DFT results

At the optB86b-vdW on r²SCAN geometries level, Fe diffusion via vacancies in Ru2Al3 [I4/mmm] (on Al's site, paired with a vacancy of Al) (remark: not checked against measurements) shows a binding energy of the solute–vacancy pair (positive values mean binding) of 0.14 eV.
At the optB88-vdW on rev-vdW-DF2 geometries level, an ordered monolayer of the aminosilane C15H36N2Si (O-H* + R-SiMe2(NMe2) → O-SiMe2R* + HNMe2, R = 11-aminoundecyl) on 4H-SiC (0001) bearing a single OH on each uppermost Si atom (remark: not checked against measurements; on the hexagonally stacked one of this polytype's two terraces; a small difference, which magnifies errors) shows a reaction energy per additional molecule as coverage goes from 2.04 to 2.44 nm⁻² (negative if favourable) of -0.1 eV and a reaction energy per additional molecule as coverage goes from 2.44 to 3.05 nm⁻² (negative if favourable) of -1.8 eV.
At the r²SCAN-D4//ωB97X-D3(BJ) level, the gas-phase dissociative ionization e⁻ + NbF4(NEtMe) → NbF4 + NEtMe⁺ (rearranged) + 2 e⁻ (remark: not checked against measurements) shows a 0 K thermochemical limit for the reaction of 8.43 eV.
At the r²SCAN+rVV10 level, a 5-atom Re cluster on monolayer MoS2 (lowest form found, unreacted with the surface) (remark: this method missed its lab check) shows an excess energy per atom relative to the bulk metal of 3.41 eV and an Eb/n relative to isolated gas-phase atoms (positive = bound) of 4.55 eV.
At the r²SCAN+rVV10 level, an unsupported 5-cation-layer HfO2 (211) slab cleaved from the antipolar Pbca phase (indexed on a 10.0 × 5.2 × 5.0 Å cell, with 4 × (O replaced by NH) on each face per 89 Å² cell) (remark: not checked against measurements) shows an effective coordination number (ECoN) of cation layer 1, counted from the surface (average of the two surfaces) of 5.8, an effective coordination number (ECoN) of cation layer 2, counted from the surface (average of the two surfaces) of 6.9 and an effective coordination number (ECoN) of cation layer 3, counted from the surface (average of the two surfaces) of 6.9.
At the r²SCAN + T-matrix level, a substitutional Nb impurity at the Ga site in ZnInGaO4 [R3m] (ordered model, charge +2) (remark: not checked against measurements; the defect's scattering is probably a little low; a charged defect's resonance can depend on the cell's size; the real, disordered material conducts heat much less well) shows a lowest frequency of resonant phonon scattering, identified from phase shifts, sharp or broad of 3.0 THz.
According to RPBE on rescaled r²SCAN geometries, a free-standing 1.17 nm thick (001) film of TaAs [I41md] (8 atomic layers, unlike faces with the top one Ta-terminated, with 8.4 O atoms/nm² adsorbed in an ordered layer on the top face) (remark: not checked against measurements) has an adsorption energy per O atom relative to ½ O2 (negative = bound, no ZPE) of -4.34 eV.
At the r²SCAN+rVV10//rev-vdW-DF2 level, SiH4* → SiH3* + H* on Si-terminated tetragonal WSi2(112) with 14.5 preadsorbed Si atoms/nm² (1.24 nm² cell) (remark: not checked against measurements; the surface itself rearranges; the layer rearranges into a lower form than its reference; an adsorbed state may be short-lived; the search may have missed a lower arrangement of the layer) shows a ΔrE for separately adsorbed species of -1.42 eV.
According to LAK on r²SCAN geometries, a Zn atom (neighbours O at 1.92, 1.94, 1.99 and 2.05 Å; nearest metal Zn at 2.72 Å; 4.99 Å from the defect) at an O vacancy holding one H (charge 0; as H on metal; the missing O was bonded to 1 Ga and 3 Zn; nearest metals Ga at 1.7 Å, Zn at 2.0 Å, Zn at 2.8 Å, Zn at 3.1 Å and Ga at 3.5 Å) in amorphous Ga-Zn oxide (Ga:Zn = 1:2) (remark: not checked against measurements; a learned potential made the glass; the structure isn't a minimum in HSE06; it may ionize in a larger cell; the isotropic part lacks core polarization; this form is never the stable one in HSE06) has an A_iso(⁶⁷Zn) of 17.7 MHz, a ⁶⁷Zn HFC tensor principal value of least magnitude of 17.2 MHz, an intermediate-magnitude principal value of the ⁶⁷Zn hyperfine tensor of 17.4 MHz and a largest-magnitude principal value of the ⁶⁷Zn hyperfine tensor of 18.5 MHz.
At the r²SCAN on HSE06 geometries level, Ti on Ga's site next to interstitial H in β-Ga2O3 [C2/m] (charge +1, spin 1/2, on the Ga site with 6 O at a mean 2.00 Å, about C1 symmetry, nucleus: Ga with 6 O at 1.92 to 2.13 Å, 3.19 Å from the atom with the most spin) shows a ⁶⁹Ga nuclear quadrupole coupling eQV_zz/h of 18.7 MHz and a net unpaired spin inside the atomic Voronoi polyhedron of 0.005 electrons.
According to r²SCAN with HSE06 band edges, a substitutional Sn impurity at the Al site in MgAl2O4 spinel (remark: this method missed its lab check) has an upper limit of the stable charge-state range of 1 e and a minimum stable charge q_min of -1 e.
At the DD-PBE0 on HSE06 geometries level, Sc on Al's site next to interstitial N in wurtzite AlN [P63mc] (charge +1, spin 1, about Cs symmetry, nucleus: Sc with 6 N at 2.02 to 2.55 Å, part of the defect, 2.14 Å from the atom with the most spin) shows a net unpaired spin inside the atomic Voronoi polyhedron of 0.058 electrons.
At the rev-vdW-DF2 level, adsorbed I on I-precovered (8.3 nm⁻²) Si-terminated IrSi(011) (cell axes ordered b < a < c) (1.57 nm² cell) (remark: the layer rearranges into a higher form than its reference, and a lower one may exist) shows a Bader net charge Q_ads of -0.35 e, a work function change upon adsorption, ΔΦ of -0.05 eV and a highest harmonic vibrational frequency of the adsorbate of 94 1/cm.
At the r²SCAN with HSE06 band edges level, a substitutional S impurity at the O site in alpha-quartz SiO2 (remark: the carriers may be the host's own; a charge may not be stable) shows an upper limit of the stable charge-state range of 2 e.
According to RPBE//rev-vdW-DF2, the bond-breaking step H2O* → OH* + H* on fluorine-precovered iridium (211), 14.6 F nm⁻² (1.09 nm² cell) (remark: the layer rearranges into a lower form than its reference; the layer rearranges into a higher form than its reference, and a lower one may exist; the layer has a lower arrangement that the search missed; the barrier may be too high, as the path starts above the reactants' lowest state) has a reverse activation barrier from the separately adsorbed products of 0.79 eV.
According to ωB97X-D3(BJ), the pre-reaction complex of the gas-phase ligand exchange ScCl3 + BBr3 → ScBrCl2 + BBr2Cl (singlet) has a d(B–Cl) for the bond formed by the reaction of 3.21 Å and a bond order (Mayer) of the B–Cl bond formed on going from reactants to products of 0.06.